In2SSe2 (R-3m) by r2SCAN+D3(BJ) → directionally averaged hole effective mass (harmonic mean) 0.704 mₑ
trigonal As1 I1 Te1 (P3m1) by TASK → directionally averaged hole effective mass (harmonic mean) 0.562 mₑ
monoclinic Ba2 Cl2 O2 Zn1 (C2/m) by r2SCAN (remark: doubtful) → directionally averaged hole effective mass (harmonic mean) 2.446 mₑ
triclinic ordered Al2Se0.5S2.5 (P1) by r2SCAN → directionally averaged hole effective mass (harmonic mean) 1.567 mₑ, highest Γ-point phonon frequency of the simulation cell 506.6 cm^-1, formation energy referenced to the Cc phases of Al2Se3 and Al2S3 1.587 meV per atom
Sr2CdI6 (P-31m) by r2SCAN+D3(BJ) → directionally averaged hole effective mass (harmonic mean) 0.802 mₑ, highest Γ-point phonon frequency of the simulation cell 140.8 cm^-1
ScIn2GaO6 (P-6m2) by vdW-DF3-opt1 (remark: doubtful) → directionally averaged hole effective mass (harmonic mean) 1.737 mₑ
B7NSb6 (R3) by r2SCAN+D4 → directionally averaged hole effective mass (harmonic mean) 0.850 mₑ
Cs2ThCl5I (I4mm) by AK13 → directionally averaged hole effective mass (harmonic mean) 2.131 mₑ
tetragonal Au1 Cu1 Li1 P1 Se4 (I-4) by r2SCAN+SOC (remark: doubtful) → directionally averaged hole effective mass (harmonic mean) 0.377 mₑ
cubic ZrRhAs (zirconium rhodium arsenide) (F-43m) by LDA → directionally averaged hole effective mass (harmonic mean) 0.358 mₑ
tetragonal Ba2AuInO4 (barium gold indium oxide) (P4/mmm) by PBEsol (remark: doubtful: two programs disagree under PBEsol) → directionally averaged hole effective mass (harmonic mean) 0.965 mₑ
ZrTe2S6 (C2/m) by r2SCAN+D3(BJ) (remark: doubtful) → directionally averaged hole effective mass (harmonic mean) 0.383 mₑ
InSc2AlSb4 (R3m) by PBEsol → directionally averaged hole effective mass (harmonic mean) 0.227 mₑ
trigonal O2 S1 Sc2 (P-3m1) by WC → directionally averaged hole effective mass (harmonic mean) 0.695 mₑ
tetragonal LiFeCl4 (lithium iron chloride) (I-4) by HISS (remark: doubtful: it relaxed to a cell whose proportions differ from the given one's by over 8%) → directionally averaged hole effective mass (harmonic mean) 1.884 mₑ, arithmetic mean of the Voigt and Reuss shear moduli 2.41 GPa, VRH-averaged elastic modulus E 5.87 GPa, elastic tensor component C11 5.86 GPa, elastic tensor component C12 0.30 GPa, elastic tensor component C13 3.79 GPa
Au3NbSe2STe (Cm) by PBEsol → directionally averaged hole effective mass (harmonic mean) 0.375 mₑ, arithmetic mean of the Voigt and Reuss shear moduli 19.67 GPa, VRH-averaged elastic modulus E 50.12 GPa, highest Γ-point phonon frequency of the simulation cell 372.9 cm^-1, formation energy referenced to the R3m phases of Au3NbSe3Te and Au3NbS3Te -2.218 meV per atom, Voigt-Reuss-Hill Poisson ratio ν_VRH 0.274
monoclinic ordered In0.5Al0.5Se (Cc) by r2SCAN → directionally averaged hole effective mass (harmonic mean) 0.539 mₑ
tetragonal Ti2Pt2GaSb (titanium platinum gallium antimonide) (I-42d) by r2SCAN → directionally averaged hole effective mass (harmonic mean) 0.776 mₑ
trigonal O8 P2 Sr1 Zr1 (P-3) by vdW-DF3-opt1 (remark: doubtful: this method may have relaxed the cell to another structure than the given one) → directionally averaged hole effective mass (harmonic mean) 2.288 mₑ
Cd4MgS5 (R3m) by PBEsol → directionally averaged hole effective mass (harmonic mean) 0.369 mₑ, arithmetic mean of the Voigt and Reuss shear moduli 17.67 GPa, VRH-averaged elastic modulus E 48.30 GPa, elastic tensor component C11 90.29 GPa, elastic tensor component C12 48.72 GPa
rhombohedral ordered AlAs0.4Sb0.6 (R3m) by PBEsol → directionally averaged hole effective mass (harmonic mean) 0.214 mₑ
tetragonal Li2ScAlO4 (lithium scandium aluminum oxide) (I-42m) by mBJ (remark: doubtful) → directionally averaged hole effective mass (harmonic mean) 3.323 mₑ
monoclinic Ag1 B2 Cu1 O4 (C2) by rVV10 → directionally averaged hole effective mass (harmonic mean) 2.318 mₑ, arithmetic mean of the Voigt and Reuss shear moduli 23.77 GPa, VRH-averaged elastic modulus E 63.96 GPa, highest Γ-point phonon frequency of the simulation cell 1207 cm^-1, formation energy referenced to the C2/c phases of AgBO2 and CuBO2 24.76 meV per atom, Voigt-Reuss-Hill Poisson ratio ν_VRH 0.345
monoclinic In6 S5 Te1 (Cm) by HSE06+D3(BJ) → directionally averaged hole effective mass (harmonic mean) 0.323 mₑ, arithmetic mean of the Voigt and Reuss shear moduli 17.02 GPa, VRH-averaged elastic modulus E 43.47 GPa, highest Γ-point phonon frequency of the simulation cell 316.6 cm^-1, formation energy referenced to the R-3m phases of InTe and InS 13.43 meV per atom, Voigt-Reuss-Hill Poisson ratio ν_VRH 0.277